Cr2CuS2Te2 [Cm] was studied in GGA-PBEsol, where its density of states N(E) averaged over approximately E_F ± 0.4 eV equals 0.336 states/eV per atom, its spin polarization near the Fermi level equals 40.36 % and its max. atomic spin moment m_s equals 2.843 μB.

Within GGA-PBE, In3O6Sc [R3] (under +3% shear between [1-100] and [11-20]) is found to have a mean distance to the closest neighbouring atom of 2.114 angstrom, a min. O–1NN distance of 2.073 angstrom and a maximum first-shell bond length around oxygen of 2.310 angstrom.

Within PBEsol+D3(BJ), an atomically thin sheet of Br6GaSb is found to have an ionization energy of 6.71 eV.

Within SevenNet-l3i5 (machine-learned potential), Al3Cu3Ir2 [P-6m2] is found to have a cell volume per atom of 14.9 Å³/atom.